(101) face of alpha-cristobalite SiO$_2$ carrying 4.9 hydroxyls per square nanometre as single silanols, surface O atom (bonded to H and Si, and to In of the adsorbate; donating an H bond to O; level with the adsorbate-free surface's top heavy atom) beside intact adsorbed InEt3, coverage 0.61 per nm² | r2SCAN ΔSCF on r2SCAN+rVV10 geometries (remark: its lab check passed, but had no case like this) | O 1s core-electron binding energy (CEBE) from the adsorbate-free substrate's vacuum level on a scale anchored to one measured line 538.64 eV | O 1s binding energy shift relative to the substrate peak 0.67 eV | initial-state contribution to the O 1s core-level shift relative to the substrate peak 0.56 eV | O 1s final-state shift vs. the substrate line 0.11 eV
a-InGaZnO$_4$, In atom (bonded to 5 O at 2.09 to 2.22 Å), defect-free, quenched sample 4 | LAK on r2SCAN geometries (remark: such values missed their lab check, which had only other elements; a learned potential made the glass; the sign means little, as η is near 1) | ¹¹⁵In NMR quadrupolar coupling parameter C_Q 113 MHz
O$_2$* dissociation to 2 O* on Cp/Ru(0001) at 1.3 Cp/nm², 1.59 nm² cell | rev-vdW-DF2 (remark: this method missed its lab check on clean surfaces' barriers) | transition-state energy relative to the separately adsorbed products 3.71 eV
amorphous HfO$_2$ surface bearing 6.7 OH groups per nm², reaction O-H* + WF6 → O-WF5* + HF, 1.19 nm² cell, gas at 10 Pa | transition-state theory on r2SCAN+rVV10 (remark: this method missed its lab check on sticking probabilities; a higher saddle may lie on the way; a lower path may exist; includes a rearrangement of the surface; one patch of a glass that a learned potential made) | k$_B$ T² d ln k/dT for the reaction from the adsorbed state at 250 °C 1.11 eV | log₁₀ of the Arrhenius prefactor for the surface reaction starting from the adsorbed state, in s⁻¹, at 250 °C 12.8 | log10 of the first-order rate constant for reaction of the adsorbed species, in s⁻¹, at 250 °C 2.0